gas-phase dissociation Ni(CO)2(NCMe) → Ni(CO)(NCMe) + CO, NCMe: acetonitrile by B2GP-PLYP-D3(BJ)//ωB97X-D3(BJ) (remark: not checked against measurements) → bond strength (BDE, 0 K) 1.27 eV
adsorbed HBr on 4H-SiC(000-1):H with every surface C site bearing one H, non-dissociative adsorption, θ = 1.02 nm⁻² by r2SCAN+rVV10 (remark: not checked against measurements) → E_ads (negative for stable adsorption) -0.18 eV
amorphous Ga-Zn oxide (Ga:Zn = 5:1), Ga atom (bonded to 4 O; 3.84 Å from the defect) at an O vacancy with one H 2.9 Å away (charge -1; as H on metal; the missing O was bonded to 3 Ga; the metals nearest to the vacant site are Ga at 1.5 Å, Ga at 1.6 Å, Ga at 2.1 Å, Ga at 3.1 Å and Ga at 3.5 Å) by HSE06 on r2SCAN geometries (remark: such values missed their lab check; a learned potential made the glass; metals trap two of the electrons) → ⁷¹Ga NMR quadrupolar coupling parameter C_Q -18.2 MHz
hafnon (hafnium orthosilicate), B–vacancy complex (BSi–VO), charge 0, spin 1/2, about Cs symmetry, nucleus: Hf with 8 O at 2.12 to 2.29 Å, 6.58 Å from the atom with the most spin by DD-PBE0 on HSE06 geometries (remark: hardly checked against measurements for such a metal; the orbital term is left out, and may be large; the isotropic part lacks core polarization) → A_iso(¹⁷⁷Hf) 17.4 MHz, axial part (A∥ − A_iso)/2 of the ¹⁷⁷Hf hyperfine tensor 0.61 MHz
AlCl3(ads) → AlCl2(ads) + Cl(ads) on Al-terminated RuAl(100), PF3-precovered at 1.9 nm⁻², periodic surface cell of 1.07 square nanometres by harmonic transition-state theory on RPBE//rev-vdW-DF2 (remark: may be too fast, as any rise to the separated fragments isn't counted) → log10 of the forward rate constant in s⁻¹ at 200 °C 8.3, log10 of the forward rate constant in s⁻¹ at 300 °C 9.1, log10 of the forward rate constant in s⁻¹ at 400 °C 9.7, log10 γ (reaction probability per gas-phase collision with the surface, no blocking by the layer, 300 °C) 0.0
ferroelectric Pca2_1 HfO2(001) film sandwiched between Ta-terminated TaN(111) electrodes under short-circuit conditions, t_FE = 8 cation layers, B1-TaN strained to the FE lattice, abrupt monodomain model, P vs. cubic fluorite by RPBE on r2SCAN+rVV10 geometries (remark: the same calculation in r2SCAN+rVV10 missed its lab check; an electrode reconstructed; includes any change in the interface's bonding) → change in the interfacial barrier E_C − E_F on ferroelectric switching (P away from minus toward the electrode) -0.81 eV
SnF4(001) surface, reaction Sn(acnac)* + 3 F* → Sn vacancy + SnF3(acnac)(g) (acnac = 4-iminopent-2-en-2-olate) at a top Sn atom (originally bonded to 6 F), in-plane supercell area: 1.65 nm2 by ωB97M-V//r2SCAN+rVV10 (remark: not checked against measurements) → energy required for desorption of the etch product 4.47 eV
iPrOH adsorbed on bare bixbyite In2O3(111), non-dissociative adsorption, θ = 0.56 nm⁻² by r2SCAN+rVV10 → distortion energy of the surface on adsorption 0.10 eV, adsorbate preparation energy 0.05 eV, adsorbate-slab interaction energy, excluding deformation energies -1.48 eV, nonlocal correlation contribution to the adsorption energy (dispersion) -0.32 eV